First-principles data

r2SCAN+rVV10 gives N2 Nd1 Pr1 (R3̄m) a density of 7.50 g/cm^3 and an energy relative to the most stable decomposition products of 3 meV/atom.
HSE06+D3 gives CdI2-type manganese(II) iodide a density of 5.37 g/cm^3. Experiment gives it a density of 5.04 g/cm³ (CdI2 type, from neutron lattice constants).